1. Si4CSn3 (space group Cm): optB88-vdW density of electronic states g(E) within roughly 0.4 eV on either side of the Fermi level 0.152 states/eV per atom
2. La6SbBiAs4 (space group C2): r2SCAN meta-GGA density of electronic states g(E) within roughly 0.4 eV on either side of the Fermi level 0.134 states/eV per atom
3. ScCoAl5 (space group P4/mmm): rMS-RPBEl density of electronic states g(E) within roughly 0.4 eV on either side of the Fermi level 0.333 states/eV per atom
4. Ta3W2N5 (space group P-6m2), neutral N-site vacancy (site 2 of 3), supercell size: 40 atoms: DFT (PBEsol) density of electronic states g(E) within roughly 0.4 eV on either side of the Fermi level 0.317 states/eV per atom
5. CoPtCu12 (space group R-3): r2SCAN meta-GGA (remark: not the ground state) density of electronic states g(E) within roughly 0.4 eV on either side of the Fermi level 0.340 states/eV per atom, spin polarization P close to the Fermi level -10.35 %, maximum local spin moment 1.909 Bohr magnetons, excess enthalpy over a mechanical mixture of R-3 PtCu6 and R-3 CoCu6 1.559 meV per atom
6. TiCu8 (space group I4/mmm): r2SCAN meta-GGA density of electronic states g(E) within roughly 0.4 eV on either side of the Fermi level 0.616 states/eV per atom
7. Ba4Zn3 (space group R-3m), neutral Zn-site vacancy (8-fold site), supercell size: 28 atoms: HISS density of electronic states g(E) within roughly 0.4 eV on either side of the Fermi level 0.941 states/eV per atom
8. LaYSbO2 (space group I4mm), neutral antisite La on the Y sublattice, supercell size: 25 atoms: HSE06 hybrid DFT density of electronic states g(E) within roughly 0.4 eV on either side of the Fermi level 0.137 states/eV per atom